DFT results

DFT-r2SCAN predicts that intermetallic Mo$_2$CuRh (space group No. 123) has an electronic DOS in a window of about ±0.2 eV centered on the Fermi energy of 0.975 states/eV per atom, a ⟨v$_F$⟩ of 3.648 10⁵ m/s, a direction-averaged Drude plasma frequency of 6.179 eV, an unscreened plasma energy in the basal plane of 6.188 eV, a Drude plasma frequency for light polarized along c of 6.163 eV and a mean ρ$_0$ × λ over crystal directions of 6.471 10⁻¹⁶ Ω m².
PBE0+SOC predicts that RbIn$_4$I$_5$ (rubidium indium iodide) (space group No. 87) (remark: without LO-TO splitting) has an ω$_{max}$(Γ) of 97 cm^-1.
DD-r²SCANH gives Cs$_2$K$_2$Mg$_4$SbAs$_3$ (space group No. 107) (+1.5% (001) biaxial strain) a theoretical E$_g$ (direct) of 2.187 eV.
DFT-PBEsol gives SnPbC$_2$Si$_8$ (space group No. 1) an electronic DOS in a window of about ±0.4 eV centered on the Fermi energy of 0.176 states/eV per atom and a maximum phonon frequency at Γ (simulation cell) of 785.1 cm^-1.
DFT (LDA) predicts that Ti$_6$In$_2$N (titanium indium nitride) (space group No. 164) has a mean atomic volume of 15 Å3/atom.
DFT (LDA) predicts that Zn$_3$GaAlS$_6$ (zinc gallium aluminum sulfide) (space group No. 160) has a mean atomic volume of 19 Å3/atom.
DFT-PBEsol gives ordered Sn$_{0.25}$Si$_{0.75}$ (space group No. 160) an E$_f$ of 0.1 eV per atom.
RPA@r²SCAN predicts that ScNiAs (scandium nickel arsenide) (space group No. 216) has an E$_f$ of -1.0 eV per atom.